Simulation summary

Compound	System	Theory	Remark	Result
CO adsorbed on the O-precovered Al-terminated θ-CuAl2(001) surface (10.9 O atoms/nm²)	1.46 nm² cell	optB88-vdW//rev-vdW-DF2	the same calculation in rev-vdW-DF2 missed its lab check on clean surfaces; the surface itself rearranges; the layer rearranges into a higher form than its reference, and a lower one may exist; an adsorbed state may be short-lived; the layer has a lower arrangement that the search missed; may include a further rebuilding of the surface	binding energy to the surface (negative if bound) -1.25 eV; change in adsorption energy relative to the clean surface (positive = weaker binding) -0.38 eV
SiH2Cl2 adsorbed on β-Si3N4(0001) with 6.0 NH2 and 6.0 NH per nm²	coverage 0.67 per nm², intact	rev-vdW-DF2//r²SCAN+rVV10	not checked against measurements	ΔE_ads (negative means binding) -0.46 eV
adsorbed cyclo[CH2CH2CH2CH2CHCH] on the Ru/Si-terminated CsCl-type RuSi(110) surface	-	r²SCAN+rVV10//rev-vdW-DF2	the same calculation in rev-vdW-DF2 missed its lab check	binding energy to the surface (negative if bound) -1.04 eV; ΔE_f [CH4(g)/H2(g) reference] 4.88 eV
acetylacetone (enol) adsorbed on Si(100)-(2×1), with one OH and one H on each dimer, and every OH on the same side of the row	coverage 0.85 per nm², intact	HSE06-D3//r²SCAN+rVV10	not checked against measurements; at best metastable, as a reacted form is lower in r2SCAN+rVV10	ΔE_ads (negative means binding) -0.70 eV
TaCl5 on the (101) face of low-cristobalite SiO2 bearing 4.9 single silanol groups per nm²	coverage 0.61 per nm², intact	HSE06-D3//r²SCAN+rVV10	the same calculation in r2SCAN+rVV10 missed its lab check	ΔE_ads (negative means binding) -1.23 eV
Rh(acac)(cod) adsorbed on Rh(111) precovered with 10.2 H per nm²	1.57 nm² cell, acac: acetylacetonate, cod: 1,5-cyclooctadiene	RPBE//rev-vdW-DF2	the same calculation in rev-vdW-DF2 missed its lab check on clean surfaces	binding energy to the surface (negative if bound) 0.88 eV; change in adsorption energy relative to the clean surface (positive = weaker binding) 0.38 eV
Ru(CO)4 on H-precovered Ru(0001) (3.9 H/nm²)	1.02 nm² cell	RPBE//rev-vdW-DF2	the same calculation in rev-vdW-DF2 missed its lab check on clean surfaces; a ligand is bound by another atom than usual; an adsorbed state may be short-lived; the search may have missed a lower arrangement of the layer	binding energy to the surface (negative if bound) -1.95 eV
CH2 on an initially clean (100) surface of TiN	coverage 0.86 per nm², intact	rev-vdW-DF2	the same calculation in r2SCAN+rVV10 missed its lab check	ΔE_ads (negative means binding) -3.22 eV
HfCl4 on hydroxylated monoclinic ZrO2(-111) with 4.5 bridging OH per nm²	coverage 0.75 per nm², intact	RPA+rSE@PBEsol//r²SCAN+rVV10	not checked against measurements; a bond of the surface opens	ΔE_ads (negative means binding) -3.32 eV
Ta(OEt)5 adsorbed on hydroxylated α-Al2O3(0001), with 15.3 bridging OH per nm²	coverage 0.73 per nm², intact	HSE06-D3//r²SCAN+rVV10	not checked against measurements; counts from the monomer, though the vapour can be largely dimers	ΔE_ads (negative means binding) -2.17 eV
adsorbed H2S on an unsupported MoS2 monolayer	coverage 0.72 per nm², intact	rev-vdW-DF2//r²SCAN+rVV10	not checked against measurements	ΔE_ads (negative means binding) -0.17 eV
c-CH2CH2CH2CHCH on Ti5Si3(0001) with mixed Si/Ti termination	-	RPBE//rev-vdW-DF2	the same calculation in rev-vdW-DF2 missed its lab check; its magnetic state may differ from rev-vdW-DF2's; the program warned about an electronic state	binding energy to the surface (negative if bound) -0.69 eV; ΔE_f [CH4(g)/H2(g) reference] 4.68 eV